α-MoTe₂, 2D slab, 4 monolayers | DFT (LDA) | energy of cleavage: 0.24 J m-2